## rhombohedral Cu₁₃Mg₆Co₃InSb₃O₂₆ (R3, rhombohedral)
r2SCAN+U results
volume: 11.5 Å³ per atom

## rhombohedral ScMoC₂ (scandium molybdenum carbide) (R3̄m, rhombohedral)
GGA-PBEsol results
volume: 10.8 Å³ per atom

## tetragonal K₃NaMg₂Si₂O₈ (P4̄, tetragonal)
r2SCAN+rVV10 results
volume: 13.8 Å³ per atom

## orthorhombic BaCu₂GeTe₄ (Ama2, orthorhombic)
r2SCAN+rVV10 results
volume: 30.0 Å³ per atom